First-principles data

Within r²SCAN, Sc₈P₃Se₄ (C2/m) is found to have a wavelength of the dip in R(λ) of 610 nm and a reflectance R(λ_dip) of 26 %.

ScB9N (R-3m) was studied in r²SCAN, where its wavelength of the dip in R(λ) equals 620 nm and its reflectance R(λ_dip) equals 18 %.

Within r²SCAN, Al₄Au₃NiY₂ (P4̄m2) is found to have a wavelength of the dip in R(λ) of 390 nm and a reflectance R(λ_dip) of 38 %.

Pd₂RhZr₃ (Cmmm) was studied in r²SCAN, where its wavelength of the dip in R(λ) equals 420 nm and its reflectance R(λ_dip) equals 33 %.